DFT results

Compound & Symmetry & Case & Functional & Remark & Result \\
\hline
w-aluminum nitride & - & N-Si pair (N$_\text{i}$–Si$_\text{Al}$), charge 0, Cs symmetry, atom: the defect's Si, with 4 N as neighbours & r2SCAN & - & largest wavenumber from the one-atom partial Hessian (rest of the lattice frozen) 682 cm^-1; Einstein wavenumber along the intermediate principal axis (all other atoms fixed) 556 cm^-1; Einstein-oscillator wavenumber ν̃_E for one atom vibrating along its axis of smallest force constant in an otherwise rigid lattice 540 cm^-1 \\
non-crystalline In-Ga oxide of metal composition In:Ga = 2:1 & - & O atom (bonded to 2 In and 1 Ga at 1.82 to 2.22 Å), defect-free, melt-quenched sample 4 & r2SCAN & such values missed their lab check; a learned potential made the glass; the sign means little, as η is near 1 & ¹⁷O NMR quadrupolar coupling parameter C_Q -6.05 MHz; electric field gradient asymmetry parameter 0.92 \\
reaction Hf(CH3O)(MeCp)2(CH3)(NH2)* → Hf(CH3O)(MeCp)2(NH2)* + CH3* on Hf/N-terminated HfN(100) & - & - & RPBE//rev-vdW-DF2 & this method puts whole depositions too far uphill & ΔE$_{r}$ (each adsorbed species calculated separately) -0.93 eV \\
clean β-Si$_{3}$N$_{4}$(10$\bar{1}$0) slab & - & Zr atom (in Cl2Zr; bonded to 2 Cl, and to 3 N of the surface) of reacted ZrCl4 (split into Cl2Zr (on N and Si) and 2 × Cl (on Si)), areal coverage of 0.76 per square nanometer & HSE06 ΔSCF on r2SCAN+rVV10 geometries & its lab check passed, but had no case like this; its calibration, in a metal, may not carry over; other products may be lower; less sure, as electrons probably drifted into a level that the hole pulls down; less sure for a transition metal in a compound & Zr 3d5/2 core-level binding energy (CLBE, from the surface's pre-adsorption vacuum level, aligned to one measured peak) 187.79 eV \\
ordered Hf$_{0.5}$Zr$_{0.5}$O$_{2}$ & Pc & H-Al pair (H$_\text{i}$–Al$_\text{Zr}$), μ$_{tot}$(q = -1) = 1 μB, μ$_{tot}$(q = -2) = 0 μB, q = -2 in a metastable atomic configuration & DD-r2SCAN & one charge is never the lowest (negative U) & configuration coordinate displacement ΔQ for the -1/-2 transition 2.68 amu^½ Å; peak atomic displacement for the -1/-2 charge-state pair 0.16 angstrom \\
monoclinic HfO2 & P21/c & Sc on Hf's site next to interstitial Li, in its lowest form at each charge & HSE06 & the supercell may bias an open shell's anisotropy; not checked against measurements & P$_{min}$ (q = +1, E$_{F}$ at VBM), lowest principal value of the elastic dipole tensor P$_{ij}$ (P > 0 for expansion) -3.1 eV; elastic dipole P$_{mid}$ (intermediate eigenvalue, positive for outward expansion of the crystal), charge +1, E$_{F}$ = VBM 1.0 eV; largest principal value of the elastic dipole tensor in charge state +1 with the Fermi level at the VBM (positive for lattice expansion) 8.7 eV \\
(Ca, W) co-doped monoclinic HfO$_{2}$ (P21/c) with 6.25% Ca and 6.25% W on the cation sites & - & zero pressure, one Hf$_{28}$Ca$_{2}$W$_{2}$O$_{64}$ SQS & r2SCAN+rVV10 & - & monoclinic β angle 99.2 °; cell volume normalised by the number of cation sites 34.33 Å³ \\
iridium monosilicide & Pnma & Ti dopant on a Si site (Ti$_\text{Si}$) & RPBE on r2SCAN geometries & not checked against measurements & solution energy of Ti relative to bulk Ti and bulk Si 0.43 eV \\
overall reaction Mo(C$_{6}$H$_{6}$)$_{2}$(g) + 4 SiH$_{2}$I$_{2}$(g) = MoSi$_{2}$(s) + 2 C$_{6}$H$_{6}$(g) + 2 SiI$_{4}$(g) + 4 H$_{2}$(g) & - & - & ωB97M-V with measured sublimation enthalpies and rev-vdW-DF2's formation energy of the solid & this method missed its lab check & ΔH$_{r}$ at 298 K -3.76 eV \\
non-crystalline In-Zn oxide of metal composition In:Zn = 2:1 & - & O atom (bonded to 3 In and 1 Zn; 3.82 Å from the defect) at an O vacancy with one H 2.8 Å away (charge -1; as H on metal; the missing O was bonded to 3 In; the metals nearest to the vacant site are In at 1.4 Å, Zn at 2.0 Å, Zn at 2.4 Å, In at 2.5 Å and Zn at 3.2 Å) & HSE06 on r2SCAN geometries & such values missed their lab check; a learned potential made the glass; the structure isn't a minimum in HSE06; it may ionize in a larger cell; metals trap two of the electrons, and in HSE06 such forms are almost never as stable as charge +1 & ¹⁷O NMR quadrupolar coupling parameter C_Q 1.47 MHz \\
YAG (Y3Al5O12) & Ia-3d & vanadium (V, which isn't a vacancy) on Y's site & HSE06 & - & d$_{NN}$(V–O) at q = +2 1.87 angstrom; Δr(V) from the lattice site, q = +2 0.63 angstrom; d$_{NN}$(V–O) at q = +1 1.97 angstrom; Δr(V) from the lattice site, q = +1 0.49 angstrom; d$_{NN}$(V–O) at q = 0 2.12 angstrom; Δr(V) from the lattice site, q = 0 0.34 angstrom \\
4H-silicon carbide & - & pair made of a vanadium dopant on a Si site and a Be dopant on a Si site, 4H polytype, charge -1, on the Si site with 4 C at 1.88 to 1.89 Å and the Si site with 4 C at 1.89 to 1.90 Å, atom: Be with 4 C at 1.86 to 2.05 Å, part of the defect & PBEsol ΔSCF on r2SCAN geometries & such values missed their lab check, which had only other elements & ΔE$_{B}$(Be 1s) relative to Be_Si (q = -2) 0.76 eV \\
Mo & Im-3m & Cu-S pair (Cu on Mo's site and S on Mo's site), 108-site supercell, 4.59 Å apart, on lattice sites 4.46 Å apart, sharing 2 host neighbours & r2SCAN & this method missed its lab check on indium's pairs in Cu and Ag; may not be converged with the k-mesh & E$_{b}$ (positive if bound) 0.009 eV \\
non-crystalline Ga-Zn oxide of metal composition Ga:Zn = 1:1 & - & O atom (bonded to 2 Ga and 1 Zn; 3.99 Å from the defect) at an O vacancy (charge +2; the missing O was bonded to 2 Ga and 2 Zn; nearest metals Ga at 1.8 Å, Ga at 2.0 Å, Zn at 2.1 Å, Zn at 2.6 Å and Zn at 3.4 Å) & HSE06 on r2SCAN geometries & such values missed their lab check; a learned potential made the glass & ¹⁷O NMR quadrupolar coupling parameter C_Q 5.99 MHz \\
AlCpCl adsorbed on Al/Cu-terminated η2-CuAl(001) (axes b < c < a) & - & - & rev-vdW-DF2 & - & smallest bond length between Al of the adsorbate and Cu of the surface 2.31 angstrom; smallest bond length between Cl of the adsorbate and Al of the surface 2.31 angstrom; r$_{max}$(Al–C), adsorbate-internal bonds 2.44 angstrom; largest C-C bond length inside the adsorbate 1.43 angstrom; aluminum–chlorine bond length in the adsorbate 2.61 angstrom \\
gaseous PtI & - & name: platinum monoiodide & r2SCAN-D4//ωB97X-D3(BJ) & not checked against measurements; includes a large, rough spin-orbit shift; this method's vertical and adiabatic electronic energies are in an impossible order, so at least one is poor & adiabatic electron affinity (EA_a) 2.34 eV \\